Crystal; Space group; Case; Method; Remark; Result
an O vacancy with added NH near the interface of amorphous SiO2 on amorphous InGaZnO4 (model 2); -; 2.3 Å into the amorphous InGaZnO4 from interface 1; HSE06; "one site in one model; the defect moves or rebonds away from this site; an unsure charge correction; a lower structure may be missing; the passivant doesn't stay bonded at the defect; includes a wider rearrangement of the stack; not checked against measurements"; "binding energy (positive if bound) relative to a free NH radical (Fermi level at the VBM of amorphous InGaZnO4) 7.32 eV; binding energy (positive if bound) relative to a free NH radical (Fermi level at mid-gap of amorphous InGaZnO4) 2.31 eV"
reaction SiCH3* + H* → CH4* + Si* on Si/Ti-terminated Ti5Si3(0001); -; -; rev-vdW-DF2; "a stray imaginary mode, so a lower structure may lie near; the program warned about an electronic state; a lower path, on which other bonds change too, may exist; a much lower path may exist"; "C-Si distance in the transition state (breaking bond) 2.15 Å; C-H distance in the transition state (forming bond) 1.39 Å; magnitude of the transition state's imaginary frequency (rigid slab) 1236 cm-1; net Bader charge on the adsorbate in the transition state -0.20 e; zero-point correction to the forward barrier -0.10 eV"
antipolar orthorhombic (Pbca) ZrO2 with La on 3.12% of the cation sites and H on 1.56% of the anion sites; -; stress-free, one quasi-random Zr31LaO63H cell; GGA-PBEsol; not checked against measurements; energy relative to the polar Pca21 phase -8.3 meV per formula unit
Zn diffusion in bulk hcp Ru; -; -; RPBE; the same calculation in r2SCAN missed its lab check; "energy of the substitutional Zn above the most stable state of Zn there 0.00 eV; energy of the pair of substitutional Zn and a vacancy on Ru sites above the most stable state of Zn there 2.38 eV"
In-Zn-O in the amorphous phase (In:Zn at. ratio 1:5); -; "O atom (bonded to 4 Zn; 2.60 Å from the defect) at interstitial H (charge -1; as H on metal; nearest metals Zn at 1.7 Å, In at 1.9 Å, Zn at 2.7 Å, Zn at 2.8 Å and Zn at 3.0 Å)"; r²SCAN; "such values missed their lab check; a learned potential made the glass; usually not the lowest form at this charge; includes a lasting rearrangement of the glass"; "quadrupole coupling C_Q of ¹⁷O -2.75 MHz; field-gradient asymmetry η 0.35"
solid Gd(bipy)(C6H9O2)3 (C6H9O2 has SMILES CCC(=O)C=C(C)[O-]); -; molecular crystal, space group P21/c, 4 formula units per primitive cell, hypothetical packing copied from the Er analogue; r2SCAN-D4//rev-vdW-DF2; the same calculation in rev-vdW-DF2 missed its lab check on differences between like compounds; "static sublimation energy (no vibrations) 201.8 kJ/mol; sublimation enthalpy at 298 K (estimated as the static energy minus 2RT) 196.9 kJ/mol; D4 dispersion part of the static sublimation energy 117.0 kJ/mol"
a Si dangling bond (backed by three Si) near the interface of Al2O3 on Si(001); -; 0.5 Å into the Si from interface 2, the lower (001) face of Si against Al2O3, total charge 0, reaction: among the atoms of Si• + HCl, a step that breaks O-H; LC-ωPBE; "one path at one site in one model; a more direct path may be much lower; an end point may not be fully relaxed; more than one step, with one saddle converged; the path dips below its end; not checked against measurements"; reverse barrier 0.47 eV
Ni₃Al; Pm3̄m; iodine trapped by the nickel vacancy, I coordination: 11 Ni + 1 Al, one Al atom shifted from Al site to Ni site; r²SCAN; run without spin, though r2SCAN would give the crystal moments; "vibrational energy ħω of I in the fixed host (lowest of three modes) 18 meV; vibrational energy ħω of I in the fixed host (middle of three modes) 18 meV; vibrational energy ħω of I in the fixed host (highest of three modes) 21 meV"
hydroxylated monoclinic ZrO2(-111), with 4.5 bridging OH per nm²; -; "C atom (bonded to 3 H and C; one of 3 alike) of intact adsorbed dicobalt hexacarbonyl tert-butylacetylene, coverage 0.75 per nm²"; HSE06 ΔSCF on r2SCAN+rVV10 geometries; "not checked against measurements; at best metastable, as a reacted form is lower; less sure, as electrons probably drifted into a level that the hole pulls down"; core-level C 1s binding-energy shift (relative to C bonded to 3 H and C in gaseous CCTBA) -0.74 eV
shorted parallel-plate capacitor made of (0001)-oriented WZ Ga₀.₆₇Sc₀.₃₃N and (111)-oriented, nitrogen-terminated ZrN electrodes; -; 8-cation-plane alloy slab with ordered zigzag chains of the minor cation, ZrN in the NaCl structure epitaxially strained to the slab, atomically abrupt contacts, no domain walls; LDA on r2SCAN+rVV10 geometries; "the same calculation in r2SCAN+rVV10 missed its lab check; an electrode reconstructed; includes any change in the interface's bonding"; change in the electron barrier on polarization switching (pointing away from the electrode minus toward it) 1.41 eV
the reaction CoH(PF3)4* → CoH(PF3)3* + PF3* on Si-terminated CoSi2(111) precovered with 16.1 Si per nm²; -; 1.49 nm² cell; rev-vdW-DF2; "this method missed its lab check on clean surfaces' barriers; the barrier may be too high, as the path starts above the reactants' lowest state; the saddle is mainly another motion than the bond's breaking"; "activation barrier from the adsorbed reactant 0.95 eV; energy of the transition state relative to the gas-phase reactant 0.42 eV; energy of the transition state less that on the clean surface, both relative to the gas -0.66 eV"
dissociation of adsorbed CH₃CH₂I into adsorbed C₂H₅ and I on N(CH₃)₂-precovered Mo(110) (4.5 N(CH₃)₂ per nm²); -; A = 1.12 nm²; r2SCAN+rVV10//rev-vdW-DF2; "not checked against measurements; the program warned about an electronic state; the layer rearranges into a higher form than its reference, and a lower one may exist"; reaction energy (each species adsorbed separately) -1.90 eV
sapphire (Al₂O₃); -; Ag substitutional on Al, charge +1, spin 1/2, about C1 symmetry, nucleus: Al with 6 O at 1.82 to 1.99 Å, 2.85 Å from the atom with the most spin; HSE06; the isotropic part lacks core polarization; "principal ²⁷Al hyperfine value (smallest in size) -6.34 MHz; principal ²⁷Al hyperfine value (middle in size) -7.23 MHz; principal ²⁷Al hyperfine value (largest in size) -7.94 MHz"
an extra Co atom in amorphous La2O3; -; mean over cells' lowest sites; DD-PBE0 on r2SCAN geometries; "not checked against measurements; a learned potential made the glass; charge or spin leaves the guest in some cells; this method may prefer other sites"; transition level above valence band (+1/0) 4.27 eV
β-Ga₂O₃; -; Hf substitutional on Ga next to a N substitutional on O, lowest-energy configuration for each charge state; HSE06; not checked against measurements; "change in formation energy at a hydrostatic volume change of -1.5% (charge 0) 181 meV; change in formation energy at a hydrostatic volume change of +1.5% (charge 0) -175 meV; change in formation energy at -2% biaxial strain in the (001) plane (charge 0) 361 meV; change in formation energy at +2% biaxial strain in the (001) plane (charge 0) -341 meV; change in formation energy at -1% strain under uniaxial stress along [100] (charge 0) 43 meV; change in formation energy at +1% strain under uniaxial stress along [100] (charge 0) -40 meV"
one P atom on a free-standing trigonal-prismatic (1H) MoS₂ monolayer with one upper-plane S atom exchanged for O; -; relaxed site after arrival from above; RPBE-D3(0) on r2SCAN+rVV10 geometries; bonds of the sheet break open; net spin moment 1 μB